Simulation summary

compound; space group; system; expt.; theory; remark; result
AuO2; Fmmm; -; -; LAK; -; "density of states within about 0.2 eV of the Fermi level 0.758 states/eV per atom; mean Fermi velocity 2.533 10⁵ m/s"
TiSi (titanium monosilicide); Cmmm, #65; +2% biaxial strain in the (001) plane, other dimensions held; -; DFT-PBE; -; "density of states within about 0.2 eV of the Fermi level 0.602 states/eV per atom; energy relative to the unstrained cell 9.091 meV/atom; mean in-plane stress, positive in tension 5.141 GPa"
Sn3CdO4; Pmm2, #25; at 1.5 GPa; -; PBE+D3(BJ); doubtful; density of states within about 0.2 eV of the Fermi level 0.101 states/eV per atom
WNbGeSi3; Cm, #8; at 4 GPa; -; DFT-r2SCAN; -; density of states within about 0.2 eV of the Fermi level 0.238 states/eV per atom
W2Hf; Fd-3m, #227; on the lattice of HfV2; -; DFT (LDA); -; density of states within about 0.2 eV of the Fermi level 0.416 states/eV per atom
HfW2N3; P-3m1; at 4 GPa; -; SCAN; -; density of states within about 0.2 eV of the Fermi level 0.385 states/eV per atom
IrPd2NiGe2; P-4m2; -1.6% uniaxial strain along [001]; -; DFT-PBE; -; "density of states within about 0.2 eV of the Fermi level 0.390 states/eV per atom; energy relative to the unstrained cell 2.369 meV/atom; uniaxial stress, positive in tension -3.040 GPa"
ZnN2; I4/mmm; -; -; rev-vdW-DF2; -; "density of states within about 0.2 eV of the Fermi level 0.552 states/eV per atom; mean Fermi velocity 5.570 10⁵ m/s"
Ba2SbI; P4/mmm, #123; -; -; DFT-PBE; -; density of states within about 0.2 eV of the Fermi level 0.166 states/eV per atom
Cu2SeTe; P-6m2; -1.6% uniaxial strain along [0001]; -; DFT-PBEsol; -; "density of states within about 0.2 eV of the Fermi level 0.537 states/eV per atom; mean Fermi velocity 6.887 10⁵ m/s; energy relative to the unstrained cell 1.112 meV/atom; uniaxial stress, positive in tension -1.173 GPa"
AlZr2; I4/mcm, #140; -0.8% biaxial strain in the (001) plane; -; DFT-PBEsol; -; "density of states within about 0.2 eV of the Fermi level 1.077 states/eV per atom; energy relative to the unstrained cell 0.836 meV/atom; mean in-plane stress, positive in tension -0.853 GPa"
NbN (niobium(III) nitride); P63mc, #186; -; -; DFT-PBEsol; -; "density of states within about 0.2 eV of the Fermi level 0.288 states/eV per atom; mean Fermi velocity 3.279 10⁵ m/s"
Ge6O; P-31m; at 20 GPa; -; GFN1-xTB (tight binding); doubtful: it relaxed to a cell whose proportions differ from the given one's by over 8%; density of states within about 0.2 eV of the Fermi level 0.568 states/eV per atom
NiTiGeSi; Pmn21, #31; +4.5% shear strain between [001] and [100]; -; DFT (LDA); -; density of states within about 0.2 eV of the Fermi level 0.336 states/eV per atom
Cu6GaBi; P-6m2; +0.5% biaxial strain in the (0001) plane; -; RPBE; -; density of states within about 0.2 eV of the Fermi level 0.306 states/eV per atom
FePd (iron palladium); Pm-3m, #221; -; FePd (CuAuI type, P4/mmm): ordered moment 2.85 μB (for Fe); DFT-r2SCAN; not the ground state; "density of states within about 0.2 eV of the Fermi level 1.053 states/eV per atom; mean Fermi velocity 3.336 10⁵ m/s; spin polarisation near the Fermi level -76.39 %; largest spin moment on one atom 3.304 μB"
AlNi2Ru; Fm-3m, #225; on the lattice of MnNi2Al; -; DFT (LDA); -; "density of states within about 0.2 eV of the Fermi level 1.441 states/eV per atom; mean Fermi velocity 1.433 10⁵ m/s; spin polarisation near the Fermi level -34.95 %; largest spin moment on one atom 0.448 μB"
Fe2Y2O3S3; P-4m2, #115; -; -; PW91; -; "density of states within about 0.2 eV of the Fermi level 0.675 states/eV per atom; spin polarisation near the Fermi level -57.38 %; largest spin moment on one atom 2.100 μB"
VSiC2; P3m1, #156; -; -; DFT (LDA); -; density of states within about 0.2 eV of the Fermi level 0.243 states/eV per atom
TiHfCSi; Pmn21, #31; -; -; DFT-PBE; -; density of states within about 0.2 eV of the Fermi level 0.344 states/eV per atom
AlInNAs; P3m1, #156; on the lattice of InGaNAs; -; DFT-PBE; -; density of states within about 0.2 eV of the Fermi level 0.116 states/eV per atom
Au3Li3PAs; P3m1, #156; -; -; DFT-PBE; -; density of states within about 0.2 eV of the Fermi level 0.106 states/eV per atom
PbLi2Si; P63/mmc, #194; on the lattice of Mg2PbSi; -; DFT-PBE; doubtful; density of states within about 0.2 eV of the Fermi level 0.376 states/eV per atom
Sn2AuAgNi4; P4/mmm, #123; -1.5% biaxial strain in the (001) plane; -; DFT-PBE; -; "density of states within about 0.2 eV of the Fermi level 0.565 states/eV per atom; energy relative to the unstrained cell 0.783 meV/atom; mean in-plane stress, positive in tension -0.480 GPa"